formula; system; theory; remark; result
amorphous InGaZnO4; "In atom (bonded to 5 O; 3.52 Å from the defect) at an O vacancy (charge 0; the missing O was bonded to 1 In and 3 Zn; nearest metals Zn at 1.7 Å, Zn at 1.9 Å, In at 2.0 Å, Zn at 2.5 Å and Ga at 3.5 Å)"; HSE06 on r2SCAN geometries; "such values missed their lab check, which had only other elements; a learned potential made the glass; it may ionize in a larger cell"; quadrupole coupling C_Q of ¹¹⁵In 143 MHz
amorphous In-Ga oxide (In:Ga = 1:5); "In atom (neighbours O at 2.08, 2.09, 2.13, 2.18 and 2.20 Å; nearest metal Ga at 2.88 Å; 2.38 Å from the defect) at an O vacancy (charge +2; the missing O was bonded to 1 In and 2 Ga; nearest metals Ga at 2.0 Å, In at 2.4 Å, Ga at 2.5 Å, Ga at 3.4 Å and Ga at 3.7 Å)"; LAK on r2SCAN geometries; "such values missed their lab check, which had only other elements; a learned potential made the glass; the structure isn't a minimum in HSE06; includes a lasting rearrangement of the glass"; "quadrupole coupling C_Q of ¹¹⁵In 355 MHz; field-gradient asymmetry η 0.51"
amorphous form of In2O3; "In atom (bonded to 5 O; 3.24 Å from the defect) at interstitial H (charge -1; as a hydroxyl; nearest metals In at 2.7 Å, In at 2.7 Å, In at 2.8 Å, In at 3.0 Å and In at 3.1 Å)"; LAK on r2SCAN geometries; "such values missed their lab check, which had only other elements; a learned potential made the glass; it may ionize in a larger cell; metals trap two of the electrons, and in HSE06 such forms are almost never as stable as charge +1"; quadrupole coupling C_Q of ¹¹⁵In 235 MHz
amorphous InGaZnO_x (In/Ga/Zn molar ratio 3/2/1); "In atom (bonded to 5 O; to 6 O without the defect; 2.34 Å from the defect) at an O vacancy (charge +2; the missing O was bonded to 3 In and 1 Ga; nearest metals Ga at 2.1 Å, In at 2.3 Å, In at 2.4 Å, In at 2.8 Å and Zn at 2.9 Å)"; LAK on r2SCAN geometries; "such values missed their lab check, which had only other elements; a learned potential made the glass; includes a lasting rearrangement of the glass"; quadrupole coupling C_Q of ¹¹⁵In 252 MHz
amorphous InGaZnO_x (In/Ga/Zn molar ratio 3/1/2); "In atom (bonded to 5 O; to 6 O without the defect; 3.38 Å from the defect) at interstitial H (charge +1; as a hydroxyl; nearest metals In at 2.4 Å, In at 2.6 Å, In at 2.8 Å, In at 2.9 Å and In at 3.4 Å)"; DFT-r2SCAN; "such values missed their lab check, which had only other elements; a learned potential made the glass"; "quadrupole coupling C_Q of ¹¹⁵In 206 MHz; field-gradient asymmetry η 0.68"
amorphous InGaZnO_x (In/Ga/Zn molar ratio 3/1/1); "In atom (bonded to 6 O; 3.80 Å from the defect) at interstitial H (charge -1; as a hydroxyl; nearest metals In at 2.7 Å, In at 2.8 Å, In at 2.9 Å, Ga at 2.9 Å and Zn at 3.1 Å)"; LAK on r2SCAN geometries; "such values missed their lab check, which had only other elements; a learned potential made the glass; it may ionize in a larger cell; metals trap two of the electrons, and in HSE06 such forms are almost never as stable as charge +1; includes a lasting rearrangement of the glass"; quadrupole coupling C_Q of ¹¹⁵In 212 MHz
In-Ga-O in the amorphous phase (In:Ga at. ratio 1:1); In atom (bonded to 6 O at 2.11 to 2.28 Å), undefected host, quenched structure no. 3; DFT-r2SCAN; "such values missed their lab check, which had only other elements; a learned potential made the glass"; "quadrupole coupling C_Q of ¹¹⁵In 75 MHz; field-gradient asymmetry η 0.89"
amorphous In-Ga-Zn oxide (In:Ga:Zn = 4:2:3); "In atom (bonded to 5 O; 3.64 Å from the defect) at an O vacancy holding one H (charge -1; as H on metal; the missing O was bonded to 3 In; nearest metals In at 1.4 Å, In at 2.1 Å, In at 2.3 Å, Zn at 2.9 Å and Zn at 3.3 Å)"; DFT-r2SCAN; "such values missed their lab check, which had only other elements; a learned potential made the glass; it may ionize in a larger cell; metals trap two of the electrons, and in HSE06 such forms are almost never as stable as charge +1"; "quadrupole coupling C_Q of ¹¹⁵In -162 MHz; field-gradient asymmetry η 0.72"